DFT results

## a-SiO2 slab with 4.1 surface OH per nm², reaction O-H* + HfCp2Me2 → O-Hf(C5H5)2Me* + CH4 (HfCp2Me2 = bis(cyclopentadienyl)dimethylhafnium) at a full inhibitor layer of bis(dimethylamino)dimethylsilane (bound by SiMe2(NMe2)2 + H* → SiC4H12N* + C2H7N; 2.1 per nm²), less one molecule per cell,, A = 1.45 nm² per cell
rev-vdW-DF2//r²SCAN+rVV10 results
remark: not checked against measurements; one patch of a glass that a learned potential made; the reference layer relaxed to a lower form; the slab has a lower form
ΔETS (vs. separated reactants): 0.10 eV
ETS − EIS, with the adsorbed state as initial state (IS): 0.83 eV
ETS(inhibited) − ETS(uninhibited), each at its best site: 0.83 eV
energy of the adsorbed products relative to the separated reactants: -2.02 eV
ΔE, separated reactants → separated products: -1.93 eV